Simulation summary

Al₃NiPt (P3m1) by r²SCAN -> density of states N(E) averaged over approximately EF ± 0.2 eV 0.193 states/eV per atom
Al₂In₄As₃Sb₃ (P3m1), Sn on the Sb site (site 3 of 3), 1 of 9 replaced by MACE-MPA-0 (machine-learned potential) -> ΔE_sub 0.55 eV
AlScGaBN₄ (Aem2) by MACE-MPA-0 (machine-learned potential) -> average volume per atom 10.2 Å3/atom
fluorite-type LuH2 (Fm-3m), (111) surface, 8.7 Å film by revPBE -> density of states N(E) averaged over approximately EF ± 0.2 eV 0.138 states/eV per atom
CdZn3S2Se2 (P3m1), (11-20) surface, 10.0 Å film by GGA-PBE -> conduction band minimum below the vacuum level 4.03 eV
R8 elemental silicon(11-20), 7.0-Å-thick slab passivated with hydrogen by HSE -> calculated bandgap 1.92 eV; vs experimental value: bulk Si (diamond structure, Fd-3m): band gap = 1.12 eV
PbCaS₂(11-20) (R-3m), 4.1 Å thick film by GGA-PBEsol -> ionization potential 5.03 eV
PtSnS₂Se₂ (C2/m) by GLLB-SC -> mh* (harmonic average over directions) 0.391 m0